DFT results

Cu adatom on Al-terminated θ-CuAl2(001), bulk-truncated surface, most stable termination; r2SCAN meta-GGA (remark: this method missed its lab check on pure metals' adatoms); Em 0.53 eV; activation energy for diffusion (formation + migration), stoichiometric crystal at 300 °C 1.18 eV
a-In–Ga–Zn–O with cation ratio In:Ga:Zn = 2:1:1, In atom (bonded to 6 O; 3.91 Å from the defect) at an O vacancy (charge 0; the missing O was bonded to 1 In, 1 Ga and 1 Zn; nearest metals Ga at 1.5 Å, In at 1.9 Å, Zn at 2.5 Å, Ga at 3.4 Å and Zn at 3.5 Å); r2SCAN meta-GGA (remark: not checked against measurements; a learned potential made the glass; with the core hole its sign may differ); initial-state In 1s binding energy relative to the average for indium in the defect-free film 0.37 eV; initial-state In 1s core-level shift (CLS) from the same atom's binding energy in the pristine structure -0.10 eV
hydroxylated monoclinic HfO₂(-111) with 2.3 terminal and 2.3 bridging OH per nm², after adsorption of 1.5 HCl per nm², 1.31 nm² supercell; rev-vdW-DF2//r2SCAN+rVV10; shift of the vacuum level from the unmodified surface, relative to the potential deep in the slab 0.31 eV
amorphous Ga2O3, O atom (bonded to 3 Ga at 1.81 to 1.94 Å) (the higher in coupling of 2 such), defect-free, quenched sample 1; r2SCAN with semicore states (remark: such values missed their lab check; a learned potential made the glass); ¹⁷O quadrupole coupling C_Q (eQV_zz/h) 5.83 MHz
(101) surface of α-cristobalite SiO₂ with a single-silanol density of 4.9 nm⁻², Al atom (in C2H7AlN; bonded to N and C, and to 2 O of the surface) of the adsorbed product of the step O-AlEt2* + NH3 → O-AlEt(NH2)* + C2H6 (earlier: AlEt3 monomer binds at O-H and loses Et as C2H6), coverage 0.61 × 10¹⁴ cm⁻²; HSE06 ΔSCF on r2SCAN+rVV10 geometries (remark: its lab check passed, but had no case like this; its calibration, in a metal, may not carry over; the product may have lower forms); Al 2p3/2 XPS peak position on a binding-energy scale zeroed at the adsorbate-free surface's vacuum level and calibrated with one measured line 79.31 eV
zinc-blende boron monophosphide, Co_B, charge state +1, 1 unpaired electron; HSE06 (partly with r2SCAN force constants) + T-matrix (remark: not checked against measurements; leaves out scattering by the defect's spin or reorientation; rough, as its spin state depends on the k-points); ν_res for phonon scattering 3.1 THz
H2O/2OH defect from one additional water molecule in a-InGaZnO₄ (3 K/ps quench), at a site beside a void where it rests at charge 0 as two hydroxyls, with O bonded to Zn at 2.17 Å, In at 2.21 Å, Ga at 2.31 Å, and O bonded to Ga at 1.99 Å, In at 2.15 Å, Fermi level at the conduction band minimum, against water vapour; HISS (remark: a learned potential made the glass; not checked against measurements, and a related check on crystals missed; without dispersion; one site in one model); formation energy of the defect in the 0 charge state -1.01 eV
the aqueous cleavage of the Si-O bond of SiF3-OSi(OSiH3)3 (a cluster model of SiO2) by water, 3 further explicit waters, in pure water, associative path; ωB97M-V/SMD//B3LYP-D4 (remark: this method missed its lab check); gas-phase electronic energy term in the Gibbs free energy barrier ΔG‡ at 25 °C 21.1 kJ mol⁻¹; contribution of implicit solvation to the free energy of activation at 25 °C 19.1 kJ mol⁻¹; zero-point correction to the Gibbs free energy barrier at 25 °C -5.7 kJ mol⁻¹; thermal contribution to the activation enthalpy (excluding zero-point energy) at 25 °C 1.3 kJ mol⁻¹; entropic contribution (−TΔS‡) to the Gibbs free energy of activation at 25 °C -2.0 kJ mol⁻¹
L12 scandium trialuminide, Co_Sc; r2SCAN meta-GGA (remark: not checked against measurements); relaxation volume -7.0 Å³; solute local moment 0.5 μB; ΔM_tot (defective minus pristine cell) 0.4 μB; minimum dE_f/dε over defect orientations for biaxial tensile strain in the (001) plane 39 meV/%; biaxial strain coefficient of the defect formation energy ((001) plane, tensile positive), highest value over all orientations 119 meV/%; strain sensitivity of the defect formation energy under [100] uniaxial tensile stress, signed minimum over orientations -17 meV/%
the reaction CH4* → CH3* + H* on Al/Ir-terminated IrAl(110); harmonic transition-state theory on RPBE//rev-vdW-DF2; 200 °C forward rate constant, log10(k/s⁻¹) 1.8; 300 °C forward rate constant, log10(k/s⁻¹) 3.3; 400 °C forward rate constant, log10(k/s⁻¹) 4.4; log10 of the site-normalized backward rate constant in s⁻¹ at unit coverages, 300 °C 6.1; log10 of the reactive sticking coefficient at 300 °C -9.9
an O vacancy near the interface of SiO2 on Si(110), 2.6 Å into the amorphous SiO2 from interface 2, at a site bonded to 2 Si; HSE06 hybrid DFT (remark: one site in one model); M_tot (spin) for charge state +2 0.00 μB; shortest Si···Si separation across the vacancy, charge state +2 5.00 Å
NHN* → N₂* + H* on Ir(211); RPBE//rev-vdW-DF2 (remark: not checked against measurements); surface reaction energy ΔE, each adsorbate in its own cell -1.11 eV
tetragonal (P42/nmc) ZrO2 with Sc on 6.25% of the cation sites and compensating vacancies on 1.56% of the O sites, clamped to the polar phase's (111) plane at +3% biaxial strain, in its own lowest orientation, one quasi-random Zr30Sc2O63 cell; DFT (PBEsol) (remark: the same calculation in r2SCAN+rVV10 missed its lab check; the polar phase is strongly distorted; the tetragonal cell is distorted, and is tetragonal only on average); energy above the polar Pca2_1 film -13.3 meV per formula unit
HfO₂:Be (Pca2₁, 9.38% cation-site substitution, 4.69% of O sites vacant for charge balance), 0 GPa, Hf₂₉Be₃O₆₁ quasirandom supercell, single configuration; r2SCAN+rVV10 (remark: not checked against measurements; the polar phase is strongly distorted; a more distorted form of the stress-free polar phase is lower); lattice parameter a 5.198 Å; lattice parameter b 5.035 Å; lattice constant c 5.019 Å
gaseous B(NMe2)2; PBE0-D3(BJ); total dipole moment 1.54 D; HOMO energy level -4.62 eV; calculated H-L gap 4.05 eV; E_ZPVE 443.4 kJ mol⁻¹; standard-state entropy at 298 K 392 J/(mol K); harmonic ν̃ of the most intense IR band 1593 cm-1
columbium (Nb) in Im-3m, free-standing 0.7 nm thick (110) film, thickness 3 ML, temperature 300 K, current direction [1-1-1]; r2SCAN meta-GGA (remark: not checked against measurements); conductance per unit width in the ballistic limit 12.6 G₀/nm; ballistic Landauer conductance per cross-sectional area G/A 1.39 ×10¹⁵ S/m²; area-normalized ballistic conductance relative to bulk 0.752; (σ/τ)/(σ/τ)_bulk at equal constant τ 0.726
gas-phase dissociation GaMe(OH2) → Ga(OH2) + CH3; PBE0-D3(BJ)//ωB97X-D3(BJ) (remark: not checked against measurements); energy required to break the bond at T = 0 K 2.59 eV
CH₃F* → CH₃* + F* on W(110); RPBE//rev-vdW-DF2 (remark: not checked against measurements); surface reaction energy ΔE, each adsorbate in its own cell -1.87 eV
β-Ga₂O₃:Ta (C2/m) with [Ta] = 1.6×10²¹ cm⁻³ (4.17% of the Ga sites), dopants: neutral and periodic, site neighbors: 6 O, lattice: undoped r2SCAN, SOC: off; HSE06 on r2SCAN geometries (remark: this method missed its lab check); εF − εv 5.495 eV; increase in the optical gap ΔEg,opt 1.370 eV; electron optical effective mass 0.464 m₀; unscreened free-carrier plasma energy 2.17 eV
amorphous phase of Si₄O₅N₂, one H2 molecule, at one cell's limiting aperture, a ring window of 6 Si, 3 N and 3 O atoms, centered 2.02 Å from the closest atom of the undeformed glass, nearest contact H–O 2.31 Å; r2SCAN+rVV10 (remark: a learned potential made the glass); site-to-site jump distance across the barrier 3.9 Å; max. net displacement of a matrix atom in the diffusion jump 0.3 Å; barrier height of that single hop above the higher of its two minima, at coarser numerical settings 0.14 eV; hopping barrier for that one jump from its deeper minimum, using coarser settings 0.51 eV
one Ti atom on free-standing monolayer 1H-TaS2 with one S vacancy in the upper face; RPBE on rev-vdW-DF2 geometries (remark: not checked against measurements); permeation barrier through the sheet from the upper side, relative to the adsorption site where the atom lands 2.22 eV; ΔE‡ for upward passage through the sheet, relative to the landing site on the lower face 2.22 eV
B–Sb pair (neutral atoms, isolated), lowest-lying state found, unrestricted orbitals; scalar-relativistic r2SCAN; total spin squared ⟨S²⟩ at an interatomic distance of 0.4 Å 0.00; total spin squared ⟨S²⟩ at an interatomic distance of 0.45 Å 0.00; total spin squared ⟨S²⟩ at an interatomic distance of 0.5 Å 0.00; total spin squared ⟨S²⟩ at an interatomic distance of 0.6 Å 0.00; total spin squared ⟨S²⟩ at an interatomic distance of 0.7 Å 0.00; total spin squared ⟨S²⟩ at an interatomic distance of 0.8 Å 0.00
cleavage of the In–O bond by HF in water for the In(OH)₂(H₂O)-OIn(OH)₂(H₂O) cluster model of In₂O₃, 3 additional explicit waters, etchant concentration 1 mol/L, via initial coordination of the entering group to the metal; LC-ωPBE-D3(BJ)/SMD//B3LYP-D4 (remark: this method missed its lab check; includes the metal's uptake of water; the metal may hold too few waters; forms with a further bridge, which can be much lower, were left out); Gibbs free energy of association of the separated reactants into the reactant complex at 25 °C -60.8 kJ mol⁻¹; first transition-state free energy referenced to the reactants at infinite separation (indium–fluorine bond formation, 25 °C) -23.6 kJ mol⁻¹; relative Gibbs energy ΔG of the intermediate (bond uncleaved, incoming non-water group bound to the metal, 25 °C, separated reactants as zero) -80.6 kJ mol⁻¹; ΔG‡(TS2) with respect to the separated reactants for In–O bond scission at 25 °C -26.9 kJ mol⁻¹; G_rel of the product complex (25 °C, reference: infinitely separated reactants) -41.7 kJ mol⁻¹
amorphous ternary oxide containing indium and gallium in a mole ratio of 3 to 1, In atom (bonded to 6 O; 3.71 Å from the defect) at an O vacancy holding one H (charge -1; as H on metal; the missing O was bonded to 2 In and 2 Ga; nearest metals Ga at 2.0 Å, In at 2.2 Å, In at 2.4 Å, Ga at 2.5 Å and Ga at 3.3 Å); r2SCAN meta-GGA (remark: such values missed their lab check, which had only other elements; a learned potential made the glass; it may ionize in a larger cell; metals trap two of the electrons, and in HSE06 such forms are almost never as stable as charge +1; includes a lasting rearrangement of the glass); ¹¹⁵In C_Q 173 MHz; quadrupolar asymmetry parameter ηQ 0.21